First-principles data

With r2SCAN with semicore states, we obtain for an In atom (bonded to 5 O at 2.06 to 2.26 Å) in InGaZnO4 in the amorphous phase (quenched sample no. 7, free of defects) (remark: such values missed their lab check, which had only other elements; a learned potential made the glass; the sign means little, as η is near 1) a ¹¹⁵In NMR quadrupolar coupling parameter C_Q of 283 MHz.